First-principles data

Formula  Space group  Case  Method  Remark  Result
WO3  P4/nmm  Si substituting for W, 1 in 8  r2SCAN  -  unit-cell parameter a 5.250 Å; cell length c 3.899 Å; average nearest-neighbor distance at the 5-coordinate dopant site 1.765 Å; change in average atomic volume -3.657 %
LaCoGeN  P4/nmm  (100) surface plane, 5.7 Å film  HSE06  doubtful: it includes the strain energy of another functional's geometry  γ_surf 1.1 J/m2
Sc3Co2Zn  P4/mmm  (101) surface plane, 8.9 Å film  PBEsol  -  nearest-neighbor distance averaged over all atoms 2.580 Å; film thickness measured between the outermost atomic centers 7.503 Å; separation of the closest pair of atoms 2.403 Å
Hf4Te5S3  Cm  -  rVV10  -  mean atomic volume 29 Å³/atom
CaPd6Sn6  C2/m  In atom occupying a Sn lattice site (site 2 of 3), 1 in 12  HSE06  -  density of electronic states g(E) within roughly 0.4 eV on either side of the Fermi level 0.334 states/eV per atom
Pd4Al  P213  (001) surface plane, 9.9 Å film  HISS  -  work function 4.5 eV
Ti6C5F  C2/m  N atom occupying a C lattice site (site 2 of 3), 1 in 20  HSE06  -  ΔE_sub -1.7 eV
CaY2Al9  R-3m  -  optB88-vdW  -  density of electronic states g(E) within roughly 0.4 eV on either side of the Fermi level 0.462 states/eV per atom
CsRbBi2S4  C2  (100) surface, 11.8 Å film  mBEEF  -  electron affinity (EA) 3.1 eV
CoNi2InSb  P-6m2  (11-20) surface, 4.1 Å film  PBEsol+DMFT  -  max. long-lived d moment (PM state) 0.607 μB; largest instantaneous d-shell moment m_inst 1.509 μB; quasiparticle mass renormalization 1.757
MgZrSb  P4/nmm  (001) surface plane, 14.7 Å film  HSE06  -  density of electronic states g(E) within roughly 0.2 eV on either side of the Fermi level 0.262 states/eV per atom
ScIn2GaO6  Cm  neutral vacancy on the In sublattice (site 2 of 2), 30-atom cell, from the pure elements  PBEsol  -  E_form 8.2 eV
Ga7AlAs7Sb  R3m  neutral Ga antisite on the As site (site 5 of 7), 48-atom cell, from the pure elements  PET-OMat-S (machine-learned potential)  -  E_form 1.8 eV
La3Ni4Ga2  C2/m  (010) surface plane, 4.2 Å film  PBEsol  -  work function 2.9 eV
PtSi  I4/mcm  (101) surface plane, 8.0 Å film  LDA  doubtful: it includes the strain energy of another functional's geometry  γ_surf 1.7 J/m2
Ni6CuGe  P-6m2  neutral vacancy on the Ni sublattice (site 2 of 2), 24-atom cell  r2SCAN  -  density of electronic states g(E) within roughly 0.4 eV on either side of the Fermi level 0.966 states/eV per atom; spin polarization ratio near the Fermi energy -48.62 %; maximum atom-resolved spin moment 0.460 μB